Computed values

1. Al10Co8CuIr (space group P2/m, No. 10): MS1 (remark: doubtful: it includes the strain energy of another functional's geometry) energy of mixing from Co4CuAl5 and Co4IrAl5 in the R-3m structure -4.969 meV/atom